Simulation summary

Formula & Symmetry & Case & Method & Remark & top zone-centre optical mode [cm-1] \\
\hline
Sc$_{2}$AlN$_{3}$ & Cmcm & - & DFT-r2SCAN & without LO-TO splitting & 675 \\
Na4ZnAs2 & R-3m & - & PET-MAD-S 1.6 (machine-learned potential) & without LO-TO splitting & 339 \\
Sb$_{2}$AsBi$_{9}$ & P1 & - & rVV10 & without LO-TO splitting & 144 \\
Pd$_{3}$Zn & Pm$\bar{3}$m & +1.5% biaxial strain in the (001) plane, other dimensions held & DFT-r2SCAN & without LO-TO splitting & 207 \\
WMoRh$_{2}$ & P4/mmm & - & PET-OMAD-S (machine-learned potential) & without LO-TO splitting & 222 \\
ZnTiTa & P4/nmm & - & MACE-MPA-0 (machine-learned potential) & without LO-TO splitting & 208 \\
Ca$_{3}$YLu$_{2}$Rh$_{6}$ & Cmmm & - & DFT-PBEsol & without LO-TO splitting & 243 \\
VRu2Si & Fm-3m & at 7.5 GPa & DFT-HSE06 & not the ground state; without LO-TO splitting & 315 \\
NiAlH$_{6}$ & R$\bar{3}$ & - & DFT-r2SCAN & without LO-TO splitting & 2016 \\
LaNi$_{2}$Sn & R$\bar{3}$m & - & DFT-HSE06 & without LO-TO splitting & 219 \\
Gd$_{2}$MnNi$_{2}$ & Immm & - & DFT-r2SCAN & without LO-TO splitting & 206 \\
CsH$_{2}$I & Pmmn & - & DFT (LDA) & without LO-TO splitting & 4271 \\
Cd$_{4}$SbAsI$_{2}$ & I$\bar{4}$ & - & DFT-PBEsol & without LO-TO splitting & 231 \\
InGa$_{5}$As$_{6}$ & P3m1 & on the lattice of InGa5P6 & DFT-r2SCAN & without LO-TO splitting & 316 \\
Lu$_{2}$In$_{2}$S & R$\bar{3}$m & on the lattice of Sc2In2S & DFT-PBEsol & without LO-TO splitting & 361 \\
Pt$_{3}$Cu$_{2}$Ge & Cmmm & - & DFT-r2SCAN & without LO-TO splitting & 211 \\
PtSnSeS2 & C2/m & -1.5% biaxial strain in the (010) plane & rVV10 & without LO-TO splitting & 350 \\
AgZn$_{2}$InO$_{4}$ & I$\bar{4}$2m & - & DFT (LDA) & without LO-TO splitting & 578 \\
MoRu$_{2}$Ag & P4/mmm & - & MACE-MPA-0 (machine-learned potential) & without LO-TO splitting & 161 \\
GaSnSb & P$\bar{3}$m1 & +1.5% uniaxial strain along [1-100] & MACE-MPA-0 (machine-learned potential) & without LO-TO splitting & 204 \\
RbCsZnO$_{2}$ & I4mm & - & DFT-PBEsol & without LO-TO splitting & 761 \\
Hf$_{3}$Zn$_{2}$In & P4/mmm & - & DFT-r2SCAN & without LO-TO splitting & 185 \\
W$_{3}$S$_{8}$O & Cmmm & at 2 GPa & DFT-HSE06 & without LO-TO splitting & 532 \\
Cd$_{4}$Hg$_{3}$S$_{6}$Se & R3m & at 2 GPa & PET-MAD-S 1.6+D3(BJ) (machine-learned potential) & without LO-TO splitting & 310 \\